Simulation summary

dissociation of adsorbed CH₃CH(CH₃)OH into CH₃CH(CH₂)OH* and H* on Rh(111) bearing 1.3 hexafluoroacetylacetonate per nm², 1.57 nm² cell, hfac: hexafluoroacetylacetonate by rev-vdW-DF2 (remark: this method missed its lab check on clean surfaces' barriers) => barrier height from the adsorbed reactant to the transition state 0.58 eV